First-principles data

- Fe at the bcc Mo Σ9 (114)[1-10] symmetric tilt GB, substitutional at a Mo site 1.5 Å from the GB plane, one solute per 0.84 nm²: r2SCAN meta-GGA (remark: this method missed its lab check) impurity segregation energy with respect to the substitutional position in bulk Mo (negative = attractive) -0.30 eV